{"compound": "hexagonal perovskite Cl3CoRb", "method": "HISS", "remark": "doubtful: the cells may be in different spin or electronic states, so their differences needn't come from the stated change", "calculated E_gap [eV]": 4.22}
{"compound": "orthorhombic BiNbTi2Zr4", "space_group": "Amm2", "method": "r2SCAN meta-GGA", "bulk modulus [GPa]": 104}
{"compound": "A15 AuNb3", "system": "Ca_{Nb}, substituted fraction x = 1/24", "method": "HSE06 hybrid DFT", "average DOS within approximately ±0.4 eV of the Fermi level [states/eV per atom]": 0.876}
{"compound": "tetragonal Au8BaNi4", "space_group": "I4/mmm", "system": "neutral Ni_{Au} (14-fold site), supercell size: 26 atoms, reference: pure elements", "method": "DFT (PBEsol)", "remark": "doubtful: it relaxed to a cell whose proportions differ from the given one's by over 8%", "defect formation enthalpy ΔH_f [eV]": 0.71}
{"compound": "monoclinic Bi2Rh2Sr(010) slab", "space_group": "P2_1/m", "system": "slab thickness = 7.1 Å", "method": "DFT (PBEsol)", "average DOS within approximately ±0.2 eV of the Fermi level [states/eV per atom]": 0.696}
{"compound": "tetragonal Ir4Sn3Sr2Zn", "space_group": "P-4m2", "system": "neutral V_{Sr}, supercell size: 30 atoms, reference: pure elements", "method": "AM05", "remark": "doubtful: it includes the strain energy of another functional's geometry", "defect formation enthalpy ΔH_f [eV]": 3.72}
{"compound": "cubic CrRh3", "space_group": "Pm-3m", "system": "Ni_{Cr}, substituted fraction x = 1/8", "method": "DFT (PBEsol)", "remark": "doubtful", "unit cell dimension a [Å]": 3.735, "avg. dopant–NN distance (12 neighbors) [Å]": 2.650, "per-atom volume change ΔV/V_0 [%]": -0.325}
{"compound": "triclinic Au8Ga2Sc(100) slab", "space_group": "P-1", "system": "slab thickness = 9.9 Å", "method": "DFT (PBEsol)", "average DOS within approximately ±0.2 eV of the Fermi level [states/eV per atom]": 0.355}
{"compound": "monoclinic BiCsO2", "space_group": "C2/c", "system": "neutral Cu_{i}, calculated in a cell of 32 atoms", "method": "DFT-LDA", "total spin moment m_s of the cell [Bohr magnetons]": 1, "maximum local spin moment [Bohr magnetons]": 0.552}
{"compound": "monoclinic CuF8MgSr", "space_group": "Cm", "method": "r²SCAN0", "remark": "doubtful: it includes the strain energy of another functional's geometry", "enthalpy of mixing ΔH_mix from the C2/m end members Mg2CuF8 and Sr2CuF8 [meV per atom]": 21.42}
{"compound": "tetragonal In5MgSe8", "space_group": "I-4m2", "system": "neutral C_{i}, supercell size: 28 atoms, reference: pure elements", "method": "r²SCAN+SOC", "remark": "doubtful: it includes the strain energy of another functional's geometry", "defect formation enthalpy ΔH_f [eV]": 3.79}
{"compound": "cubic FeMn2Sn(110) slab", "space_group": "F-43m", "system": "slab thickness = 4.2 Å", "method": "DFT-LDA", "electron work function [eV]": 4.10}
{"compound": "tetragonal Mo8Ti", "space_group": "I4/mmm", "system": "neutral V_{Mo} (next to 6 Mo and 2 Ti), 27-atom cell, Ti-rich growth conditions", "method": "r2SCAN meta-GGA", "remark": "doubtful", "defect formation enthalpy ΔH_f [eV]": 3.56}
{"compound": "MnAs2F12", "space_group": "P-1", "method": "LDA+U", "volume per atom [Å³/atom]": 11.4}
{"compound": "tetragonal Al2SSe2", "space_group": "I4_1md", "system": "Cl_{S}, substituted fraction x = 1/6", "method": "r2SCAN meta-GGA", "unit cell dimension a [Å]": 7.057, "unit-cell edge length c [Å]": 11.12, "avg. dopant–NN distance (2 neighbors) [Å]": 2.317, "per-atom volume change ΔV/V_0 [%]": 1.048}
{"compound": "hexagonal CaSe6Sr5", "space_group": "P-62m", "method": "MACE-MPA-0 (machine-learned potential)", "shear modulus (VRH average) [GPa]": 24.33, "Young's modulus (Voigt–Reuss–Hill average) [GPa]": 60.65, "frequency of the highest optical mode at Γ in the computed cell [cm^-1]": 192.8, "enthalpy of mixing ΔH_mix from the P63/mmc end members CaSe and SrSe [meV per atom]": 5.245, "Voigt-Reuss-Hill Poisson ratio ν_VRH": 0.246, "polycrystalline longitudinal sound velocity [km s⁻¹]": 4.105}
{"compound": "hexagonal CGeHfZr", "space_group": "P-6m2", "system": "neutral Zr_{Ge} (next to 6 Hf), supercell size: 32 atoms, reference: pure elements", "method": "HSE06 hybrid DFT", "remark": "doubtful: it includes the strain energy of another functional's geometry", "defect formation enthalpy ΔH_f [eV]": 2.68}
{"compound": "SrPt2ZnIn", "space_group": "I-4m2", "system": "Hg substituting for Zn, 1 in 5", "method": "r²SCAN+SOC", "average DOS within approximately ±0.4 eV of the Fermi level [states/eV per atom]": 0.422}
{"compound": "Ca2Ir2GaSi", "space_group": "P4mm", "system": "Y substituting for Ca (8-fold site), 1 in 8", "method": "HSE06 hybrid DFT", "average DOS within approximately ±0.4 eV of the Fermi level [states/eV per atom]": 0.352}
{"compound": "orthorhombic Ag2GeHgS2Te2(110) slab", "space_group": "Fmm2", "system": "slab thickness = 6.0 Å", "method": "HSE12", "remark": "doubtful: this k-mesh is coarse for a metal", "ionization potential [eV]": 6.14}
{"compound": "orthorhombic Mg2PtSr(001) slab", "space_group": "Cmcm", "system": "slab thickness = 8.1 Å", "method": "vdW-DF-C09", "remark": "doubtful: it includes the strain energy of another functional's geometry", "surface energy per unit area [J m-2]": 1.03}
{"compound": "tetragonal CaCu2Mg2", "space_group": "I4/mmm", "system": "Zn_{Cu}, substituted fraction x = 1/10", "method": "r2SCAN meta-GGA", "ΔE_sub [eV]": -0.26}
{"compound": "orthorhombic Al2As3In2N", "space_group": "Amm2", "system": "neutral V_{In} (next to 2 As and 2 N), supercell size: 32 atoms, reference: pure elements", "method": "r2SCAN meta-GGA", "defect formation enthalpy ΔH_f [eV]": 2.31}
{"compound": "BSe", "space_group": "P-3m1", "system": "sheet, 3 layers", "method": "HSEsol", "calculated E_gap [eV]": 3.12}